DFT results

crystal & symmetry & theory & remark & density of states within about 0.2 eV of the Fermi level [states/eV per atom] \\
\hline
tetragonal Y$_{3}$Ir$_{2}$Pd & #123 & MS-PBEl & doubtful & 0.479 \\